DFT results

- Nd5AgTe4 (space group Immm): DFT-r2SCAN energy cost of the most favourable interchange of two atoms of different species -0.20 eV
- Sc2SiSe (space group Cmcm, orthorhombic), V_Se^0, Se-rich: r2SCAN+rVV10 ΔEf 4.5 eV
- Y2Si (space group Pnma, orthorhombic): DFT-r2SCAN atomic volume 26 A^3/atom
- Cd6Sr11Sb12 (space group C2/m, monoclinic): DFT-HSE06 calculated Eg 0.8 eV
- CaRu2B2 (space group I4/mmm), interstitial C: DFT-PBEsol (remark: with one B atom pushed out of its site) C binding energy (one added atom) -1.02 eV, relaxation volume Ω_rel of an interstitial carbon atom -4.1 Å3
- In2Ag5O6 (space group P-31m, trigonal), V_O^0: DFT-r2SCAN total magnetic moment change ΔM upon vacancy formation 0.00 μ_B
- PbBe15Ge16P32 (space group P-4, tetragonal): DFT-HSE06 ΔHf -0.3 eV/atom
- Sc2AsS (space group P63/mmc, hexagonal): DFT-r2SCAN ρ_calc 4.24 g cm⁻³, signed distance to the hull of all other phases (positive above) 37 meV per atom, cohesion energy 5.31 eV/atom, Fermi-level density of states 0.55 per eV per atom
- SnZn26O27 (110) (space group F-43m, cubic): DFT-r2SCAN γ_surf 1.0 J m⁻²
- HgCu2PbTeS3 (space group Cm, monoclinic): DFT-r2SCAN ρ_calc 6.49 g cm⁻³, signed distance to the hull of all other phases (positive above) 126 meV per atom, cohesion energy 3.01 eV/atom, Fermi-level density of states 0.26 per eV per atom
- IrNiGe2 (space group P21/m, monoclinic): DFT-r2SCAN atomic volume 15 A^3/atom
- Nb2CaO4 (space group Pbcm, orthorhombic): DD-r2SCANH with spin-orbit coupling calculated Eg 2.2 eV
- NbTi8Al7N16 (301) (space group P-1, triclinic): DFT-r2SCAN γ_surf 1.5 J m⁻²
- SnK2Te5 (space group I4/mcm, tetragonal): r2SCAN+rVV10 B0 21 GPa
- rutile tin(IV) oxide (space group P42/mnm, tetragonal), Co_Sn: the study of a defect (r2SCAN, against HSE06's band edges) defect formation enthalpy at mid-gap EF under the growth conditions most favourable to the defect 1.84 eV
- calcium magnesium nitride (CaMg2N2) (space group P-3m1, trigonal): r2SCAN+rVV10 elongation of the equilibrium morphology 1, ECS flatness 1.17, surface area fraction of the dominant form on the equilibrium crystal shape 77 %, area-averaged γ of the equilibrium crystal shape (ECS) 1.16 J m⁻², E_f of a 5 nm nanoparticle -0.895 eV/atom, Wadell sphericity of the Wulff polyhedron 0.85
- L12 Pd3Fe (100): DFT-r2SCAN γ_surf 1.9 J m⁻²
- SrLiSb (space group Pnma, orthorhombic): DFT-r2SCAN ρ_calc 4.35 g cm⁻³, signed distance to the hull of all other phases (positive above) -79 meV per atom, cohesion energy 3.11 eV/atom
- FeAg8Sb7S8 (space group Cm, monoclinic): r2SCANh calculated Eg 0.2 eV
- 8H-ZnS (space group P63mc): r2SCAN+rVV10 ρ_calc 4.18 g cm⁻³, signed distance to the hull of all other phases (positive above) -570 meV per atom, cohesion energy 3.35 eV/atom; vs experimental value: ZnS (phase not stated): density 4 g/cm³ (pigment), cohesive energy 3.1897 eV per atom (enthalpy of atomisation at 298.15 K)
- Hf4BaN6 (space group Cmcm, orthorhombic): DFT-r2SCAN ΔHf -1.8 eV/atom
- Zn4CdTe4Se (space group Imm2, orthorhombic), Li_Zn: a hydrogen-like model (on r2SCAN+rVV10's band mass) (remark: a hydrogen-like estimate) distance of the deepest charge transition level from the closer band edge 0.04 eV, acceptor charge transition level referenced to the VBM 0.04 eV
- CuHo2Sb4 (space group P-4m2, tetragonal): r2SCAN+rVV10 (remark: 4f moments left out) net spin moment 0.0 μ_B/atom
- NbMoNi6 (space group Pmm2), (021) surface, no spin: DFT-r2SCAN γ_surf 2.6 J m⁻²